First-principles data

polar orthorhombic (Pca21) HfO2 with Ca on 6.25% of the cation sites and W on 6.25% of the cation sites, stress-free, one quasi-random Hf28Ca2W2O64 cell | PBEsol (remark: not checked against measurements) | bulk modulus K (VRH) 202 GPa | shear modulus (Voigt–Reuss–Hill average) 104 GPa
polar orthorhombic (Pca21) Hf₀.₅Zr₀.₅O₂ with Sr on 6.25% of the cation sites and W on 6.25% of the cation sites, zero external stress, random alloy modelled by one Hf₁₄Zr₁₄Sr₂W₂O₆₄ SQS | r²SCAN (remark: not checked against measurements) | bulk modulus K (VRH) 174 GPa | shear modulus (Voigt–Reuss–Hill average) 94 GPa
o-HfO₂ (Pca2_1) anion-doped with Se on 3.12% of the anion sublattice, variable-cell relaxation to zero stress, Hf₃₂O₆₂Se₂ supercell | r2SCAN+rVV10 (remark: not checked against measurements) | bulk modulus K (VRH) 215 GPa | shear modulus (Voigt–Reuss–Hill average) 101 GPa
tetragonal polymorph of Hf₀.₅Zr₀.₅O₂ (P42/nmc) with 12.5% of its cation sites taken by Sc and 6.25% by Mo, zero external stress, random alloy modelled by one Hf₁₃Zr₁₃Sc₄Mo₂O₆₄ SQS | r2SCAN+rVV10 (remark: not checked against measurements) | bulk modulus K (VRH) 191 GPa | shear modulus (Voigt–Reuss–Hill average) 60 GPa
Pca21 ZrO₂ with N replacing 3.12% of the anions and Cl replacing 3.12% of the anions, variable-cell relaxation to zero stress, Zr₃₂O₆₀N₂Cl₂ supercell | HSE06 (remark: not checked against measurements) | bulk modulus K (VRH) 193 GPa | shear modulus (Voigt–Reuss–Hill average) 102 GPa
polar orthorhombic (Pca21) ZrO₂ with Sc on 12.5% of the cation sites and Mo on 6.25% of the cation sites, zero external stress, random alloy modelled by one Zr₂₆Sc₄Mo₂O₆₄ SQS | HSE06 (remark: not checked against measurements; uncertain, as one strain is very soft) | bulk modulus K (VRH) 150 GPa | shear modulus (Voigt–Reuss–Hill average) 82 GPa
Pca21 Hf₀.₅Zr₀.₅O₂ with N replacing 3.12% of the anions and F replacing 3.12% of the anions, zero external stress, random alloy modelled by one Hf₁₆Zr₁₆O₆₀N₂F₂ SQS | r2SCAN+rVV10 (remark: not checked against measurements) | bulk modulus K (VRH) 223 GPa | shear modulus (Voigt–Reuss–Hill average) 113 GPa
polar orthorhombic (Pca21) ZrO₂ with Sc on 12.5% of the cation sites and W on 6.25% of the cation sites, zero external stress, random alloy modelled by one Zr₂₆Sc₄W₂O₆₄ SQS | PBEsol (remark: not checked against measurements) | bulk modulus K (VRH) 184 GPa | shear modulus (Voigt–Reuss–Hill average) 96 GPa